At the HSE06 hybrid DFT level, the (110) Y5Sc4Rh4 surface (space group I4/m) (8.3 Å film) shows an electronic density of states near the Fermi level (within about 0.2 eV) of 0.821 states/eV per atom.